formula	symmetry	case	functional	remark	result
ruthenium monoaluminide	Pm3̄m, cubic	substitutional W on the Ru site (W_Ru), chemical-potential range limited by precipitation of the pure elements or by vacancies forming spontaneously, without other compounds as competing phases	r2SCAN	not checked against measurements	dissolution energy of W from bulk W (Ru-rich) 1.41 eV; dissolution energy of W from bulk W (Al-rich) -0.01 eV
an extra Ir atom in amorphous SiO2	-	charge +2, Fermi level at mid-gap, mean over cells' lowest sites	DD-PBE0 on r²SCAN geometries	not checked against measurements; a learned potential made the glass; this method may prefer other sites	incorporation energy relative to an isolated Ir atom -0.09 eV
phosphorus-doped oxide (PSG) with 1 P per 8 Si (Si₃₂P₄O₇₄ cell)	-	one Cl2 molecule, lowest-energy site in one cell, centered 2.89 Å from the nearest atom of the pristine glass, shortest contact Cl–O 3.06 Å	rev-vdW-DF2 on r²SCAN+rVV10 geometries	not checked against measurements; the glass is a bond-switching model	ΔE_sol (free gas → dissolved state, negative if exothermic) -0.32 eV
Ru	P63/mmc	interstitial Cl, most stable site, Cl taken from HCl with release of H2	RPBE on rescaled r²SCAN geometries	not checked against measurements; the small cell strains the interstitial, raising its energy	solution energy without ZPE correction 7.78 eV; energy of solution corrected for zero-point vibrations using r2SCAN frequencies 7.82 eV
Ta2C	P-3m1	Cu on Ta's site	r2SCAN	not checked against measurements	defect formation energy of dissolved Cu, chemical potentials fixed by bulk Cu and bulk Ta 3.47 eV
a-Si₂N₂O	-	one He atom, lowest-energy site in one cell, centered 2.58 Å from the nearest atom of the pristine glass, shortest contact He–O 2.60 Å	PBE0-D3(BJ) on r²SCAN+rVV10 geometries	not checked against measurements; a learned potential made the glass	ΔE_sol (free gas → dissolved state, negative if exothermic) 0.02 eV
molybdenum interstitial in amorphous Ta₂O₅	-	net charge 0, mean of per-cell minimum-energy sites	HSE06 on r²SCAN geometries	not checked against measurements; a learned potential made the glass	incorporation energy relative to an isolated Mo atom -2.38 eV
Ga interstitial in a-SiBCN with 8% H	-	net charge 0, mean of per-cell minimum-energy sites	HSE06 on r²SCAN geometries	not checked against measurements; the glass is a bond-switching model; the guest binds to a flaw of the glass in some cells; the glass settled further in some cells	incorporation energy relative to an isolated Ga atom -2.27 eV
In dissolved interstitially in amorphous silicon nitride SiN:H with 20% H	-	in charge state +1, E_F = (E_VBM + E_CBM)/2, averaged over the most favourable site per cell	r²SCAN+rVV10 on r²SCAN geometries	not checked against measurements; the glass is a bond-switching model; the guest binds to a flaw of the glass in some cells	incorporation energy with respect to bulk In 1.14 eV; incorporation energy relative to an isolated In atom -1.51 eV
Cu	Fm-3m	I trapped at a vacancy, I next to 12 Cu, including the vacancy's formation, I taken from HI with release of H2	PBEsol on rescaled r²SCAN geometries	not checked against measurements	solution energy without ZPE correction 2.58 eV; energy of solution corrected for zero-point vibrations using r2SCAN frequencies 2.59 eV
an extra Cu atom in amorphous Nb2O5	-	charge +1, Fermi level at mid-gap, mean over cells' lowest sites	PBEsol on r²SCAN geometries	not checked against measurements; a learned potential made the glass; the glass settled further in some cells	incorporation energy with respect to bulk Cu 0.09 eV; incorporation energy relative to an isolated Cu atom -3.99 eV
an extra La atom in hydrogenated amorphous silicon carbide (SiC:H) with 42% H	-	charge 0, mean over cells' lowest sites	r²SCAN+rVV10 on r²SCAN geometries	not checked against measurements; the glass is a bond-switching model; charge or spin leaves the guest in some cells; the glass settled further in some cells	incorporation energy with respect to bulk La 0.50 eV; incorporation energy relative to an isolated La atom -3.72 eV